We ran OFR2 on FeCo2Be (Fm-3m) and found that its formation energy is -0.19 eV per atom.